Calculated properties

## Si(111), with one F on each top Si atom, etch step (*Si)3SiF + HF(g) → (*Si)2SiF2 + *SiH (HF breaking the Si-Si back bond), 1.15 nm² cell
ωB97M-V//r2SCAN+rVV10 results
remark: r2SCAN+rVV10 missed its lab check on barriers
activation barrier (from the adsorbed state): 1.76 eV
transition-state energy (relative to the separated reactants): 1.63 eV
reverse barrier: 2.20 eV
overall barrier (largest rise from any state to a later one): 1.76 eV